Computed values

According to r2SCAN+rVV10, Ca(N2H4)2(BH4)2 (C2/m) has a vibrational free energy at 50 K of 228 meV atom⁻¹, a vibrational free energy at 100 K of 227 meV atom⁻¹, a vibrational free energy at 200 K of 222 meV atom⁻¹, a vibrational free energy at 298 K of 212 meV atom⁻¹, a vibrational free energy at 600 K of 165 meV atom⁻¹ and a vibrational free energy at 1000 K of 67 meV atom⁻¹.
At the r²SCAN level, rhabdophane-type SmPO4 (P6_422) shows a vibrational free energy at 50 K of 87 meV atom⁻¹, a vibrational free energy at 100 K of 85 meV atom⁻¹, a vibrational free energy at 200 K of 76 meV atom⁻¹, a vibrational free energy at 298 K of 61 meV atom⁻¹, a vibrational free energy at 600 K of -19 meV atom⁻¹ and a vibrational free energy at 1000 K of -177 meV atom⁻¹.
At the r²SCAN level, BaSnF6 (R-3) shows a vibrational free energy at 50 K of 47 meV atom⁻¹, a vibrational free energy at 100 K of 44 meV atom⁻¹, a vibrational free energy at 200 K of 29 meV atom⁻¹, a vibrational free energy at 298 K of 5 meV atom⁻¹, a vibrational free energy at 600 K of -109 meV atom⁻¹ and a vibrational free energy at 1000 K of -318 meV atom⁻¹.
At the r²SCAN level, Cu2HgSiS4 (I-42m) shows a vibrational free energy at 50 K of 40 meV atom⁻¹, a vibrational free energy at 100 K of 35 meV atom⁻¹, a vibrational free energy at 200 K of 17 meV atom⁻¹, a vibrational free energy at 298 K of -12 meV atom⁻¹, a vibrational free energy at 600 K of -139 meV atom⁻¹ and a vibrational free energy at 1000 K of -367 meV atom⁻¹.